First-principles data

r²SCAN+rVV10 gives SnSc2K2Se6 (C2/m) a hull distance of 18 meV atom⁻¹, a cohesive energy of 4.20 eV atom⁻¹, a ρ of 4.10 g/cc and a formation enthalpy with spin-orbit coupling of -1.476 eV atom⁻¹.